Calculated properties

With LDA, we obtain for a neutral U-on-Fe antisite (site 2 of 2) in Al4 Fe8 U1 [C2/m] (26-atom supercell) (remark: doubtful) a near-Fermi-level density of states (DOS, window half-width ≈ 0.4 eV) of 1.098 states/eV per atom, a spin polarisation of the electronic states near the Fermi level of -24.77 %, a total spin magnetic moment of the cell of 16.18 μ_B and a highest spin moment of any atom of 1.951 μ_B.
With HSE06, we obtain for Bi incorporated on the Sb sublattice in Pt5 Sb1 Sn1 [P4/mmm] (site fraction 1/4) a near-Fermi-level density of states (DOS, window half-width ≈ 0.4 eV) of 0.307 states/eV per atom.
With HSE06, we obtain for Ge2 La1 Mn1 Nb1(1 0 0) surface [I-4m2] (thickness t = 4.0 Å) (remark: doubtful: it includes the strain energy of another functional's geometry) an E_surf of 1.66 J/m2.
Calculations on Cd1 Mg2 S2 Se1(0 1 0) surface [Cmc21] (thickness t = 7.1 Å) with MS0 yield a valence band maximum below the vacuum level of 6.43 eV.
With r²SCAN, we obtain for a neutral Ni-on-Cu antisite in Al2 Cu1 Ni3 [P4/mmm] (24-atom supercell) an average outward relaxation of the first-neighbor shell around the defect of -0.009 Å and a maximum change in position of a host atom of 0.021 Å.
With HSE06, we obtain for the (110) surface of Hf2ZrCoCu2Al3 [Amm2] (3.7 Å film) (remark: doubtful: it includes the strain energy of another functional's geometry) an E_surf of 2.18 J/m2.
With optPBE-vdW, we obtain for a neutral H interstitial in Ag2SnGeTe4 [Fmm2] (32-atom cell, from the pure elements) (remark: doubtful: it includes the strain energy of another functional's geometry) a defect formation energy of 0.79 eV.
With MACE-MPA-0 (machine-learned potential), we obtain for Co8Al3B [P422] a K_0 of 164 GPa.
Calculations on a neutral Sb vacancy in Zr6GeSb2 [P31m] (27-atom cell, from the pure elements) with OFR2 (remark: doubtful: it includes the strain energy of another functional's geometry) yield a defect formation energy of 4.36 eV.
With r2SCAN+D3(BJ)-ATM, we obtain for La incorporated on the Hf sublattice in scheelite-type HfGeO4 (site fraction 1/4) a total spin magnetic moment of the cell of 1 μ_B and a highest spin moment of any atom of 0.229 μ_B.
With PBEsol, we obtain for K substituting for Y in M-YTaO4 [C2/c] (1 in 8) a ΔE_sub of 10.09 eV.
Calculations on a slab model of the (001) surface of Ge1 Sc1 Tb1 (about 8 Å thick, with lutetium in place of the outermost terbium) with HSE12 yield a near-Fermi-level density of states (DOS, window half-width ≈ 0.2 eV) of 0.901 states/eV per atom.